When the formation of the SbOCl⁺/Cl⁻ ion pair in electron collisions with free SbOCl₂ molecules is calculated with B2GP-PLYP-D3(BJ)//ωB97X-D3(BJ) (remark: not checked against measurements), the thermochemical threshold energy at 0 K is 8.11 eV.

We ran B2GP-PLYP-D3(BJ)//ωB97X-D3(BJ) on the formation of the BH(OH)⁺/H⁻ ion pair in electron collisions with free BH₂(OH) molecules (remark: not checked against measurements) and found that its thermochemical threshold energy at 0 K is 10.76 eV.